Calculated properties

compound  space group  theory  result
MoNaK2F6  Fm-3m, no. 225  r2SCAN+U  gap slope with pressure 53.8 meV/GPa; computed gap slope with log volume -2.58 eV; computed least direct gap slope with log volume -3.15 eV; log moment slope with log volume 0.02; hydrostatic bulk modulus 48.1 GPa
PdAgF6  Cc, no. 9  r²SCAN  gap slope with pressure -6.8 meV/GPa; computed gap slope with log volume 0.29 eV; computed least direct gap slope with log volume 0.19 eV; log moment slope with log volume 0.03; hydrostatic bulk modulus 42.7 GPa
GaCd2LiS4  I-42m, no. 121  r²SCAN  gap slope with pressure 54.3 meV/GPa; computed gap slope with log volume -2.83 eV; computed least direct gap slope with log volume -2.83 eV; hydrostatic bulk modulus 52.2 GPa
RhCrZnO4  Imma, no. 74  r2SCAN+U  gap slope with pressure 10.3 meV/GPa; computed gap slope with log volume -2.05 eV; computed least direct gap slope with log volume -2.05 eV; log moment slope with log volume 0.20; hydrostatic bulk modulus 200 GPa
ZnTl2I4  P2_1, no. 4  r2SCAN+rVV10  gap slope with pressure -166 meV/GPa; computed gap slope with log volume 2.54 eV; computed least direct gap slope with log volume 3.58 eV; hydrostatic bulk modulus 15.4 GPa
Cu3SrBa2F14  C2/c, no. 15  r²SCAN  gap slope with pressure -11.8 meV/GPa; computed gap slope with log volume 0.79 eV; computed least direct gap slope with log volume 0.77 eV; log moment slope with log volume 0.03; hydrostatic bulk modulus 67.2 GPa
Al2Se5  C2/m, no. 12  r2SCAN+rVV10  gap slope with pressure 2.7 meV/GPa; computed gap slope with log volume -0.05 eV; computed least direct gap slope with log volume -0.33 eV; hydrostatic bulk modulus 19.6 GPa
Mn2CaBaO5  P4/mmm, no. 123  r2SCAN+U  gap slope with pressure 3.0 meV/GPa; computed gap slope with log volume -0.40 eV; log moment slope with log volume 0.31; hydrostatic bulk modulus 130 GPa
Zn(VO)2(PO4)2  Fdd2  r2SCAN+U  gap slope with pressure -3.6 meV/GPa; computed gap slope with log volume 0.47 eV; computed least direct gap slope with log volume 0.46 eV; log moment slope with log volume 0.29; hydrostatic bulk modulus 129 GPa
NbSe2Br2  C2/m, no. 12  r2SCAN+rVV10  gap slope with pressure -148 meV/GPa; computed gap slope with log volume 3.27 eV; computed least direct gap slope with log volume 2.80 eV; hydrostatic bulk modulus 22.0 GPa
CoMoO3(SeO3)·H2O  P-1, no. 2  r2SCAN+U  gap slope with pressure -41.3 meV/GPa; computed gap slope with log volume 2.21 eV; computed least direct gap slope with log volume 2.28 eV; log moment slope with log volume -0.02; hydrostatic bulk modulus 53.4 GPa
Na2CsBO3  Pmmn, no. 59  r²SCAN  gap slope with pressure 135 meV/GPa; computed gap slope with log volume -7.26 eV; computed least direct gap slope with log volume -6.84 eV; hydrostatic bulk modulus 53.6 GPa